Computed values

r2SCAN meta-GGA run on La2IrSn (No. 63) finished: reflectance (450 nm) = 43 %, reflectance (550 nm) = 41 %, reflectance (633 nm) = 45 %, reflectance (650 nm) = 45 %
r2SCAN meta-GGA run on BiO2 (No. 141) finished: reflectance (450 nm) = 13 %, reflectance (550 nm) = 9 %, reflectance (633 nm) = 2 %, reflectance (650 nm) = 1 %
r2SCAN meta-GGA run on Hf6RuSb2 (No. 189) finished: reflectance (450 nm) = 47 %, reflectance (550 nm) = 51 %, reflectance (633 nm) = 53 %, reflectance (650 nm) = 53 %
r2SCAN meta-GGA run on Pd5Au2Zn (I4/mmm) finished: reflectance (450 nm) = 52 %, reflectance (550 nm) = 59 %, reflectance (633 nm) = 65 %, reflectance (650 nm) = 66 %
r2SCAN meta-GGA run on CaMgAuGa (No. 12) finished: reflectance (450 nm) = 57 %, reflectance (550 nm) = 58 %, reflectance (633 nm) = 62 %, reflectance (650 nm) = 63 %
r2SCAN meta-GGA run on Ca2Zn2Sn3 (Cmcm) finished: reflectance (450 nm) = 58 %, reflectance (550 nm) = 59 %, reflectance (633 nm) = 59 %, reflectance (650 nm) = 58 %
r2SCAN meta-GGA run on CoNi5Pt2 (No. 139) finished: reflectance (450 nm) = 64 %, reflectance (550 nm) = 69 %, reflectance (633 nm) = 73 %, reflectance (650 nm) = 73 %
r2SCAN meta-GGA run on Sc2CuAl9 (No. 123) finished: reflectance (450 nm) = 66 %, reflectance (550 nm) = 69 %, reflectance (633 nm) = 69 %, reflectance (650 nm) = 69 %
r2SCAN meta-GGA run on Cu7Ag (C2/m) finished: reflectance (450 nm) = 57 %, reflectance (550 nm) = 66 %, reflectance (633 nm) = 72 %, reflectance (650 nm) = 75 %
r2SCAN meta-GGA run on Sc3Co2NiSn3 (No. 189) finished: reflectance (450 nm) = 49 %, reflectance (550 nm) = 54 %, reflectance (633 nm) = 53 %, reflectance (650 nm) = 52 %
r2SCAN meta-GGA run on Ba3Rh8B6 (No. 69) finished: reflectance (450 nm) = 42 %, reflectance (550 nm) = 45 %, reflectance (633 nm) = 49 %, reflectance (650 nm) = 49 %
r2SCAN meta-GGA run on SrMnIrSi2 (No. 119) finished: reflectance (450 nm) = 41 %, reflectance (550 nm) = 47 %, reflectance (633 nm) = 45 %, reflectance (650 nm) = 45 %